DFT results

randomly deposited and annealed chlorine on BCC Mo(110) (surface density 3.6 atoms/nm²), mean of 2 samples, 112 Å² surface cell | r²SCAN | mean Mo-Cl nearest-neighbour distance for bonds between added atoms and the substrate: 2.56 Å